Computed values

TiN(001)/a-SiO2/TiN(001) stack with 1.7 × 10¹⁴ cm⁻² of additional O | HSE (remark: one small model of the interface) | Bader electrons gained by the electrode per unit interface area -2.30 per nm²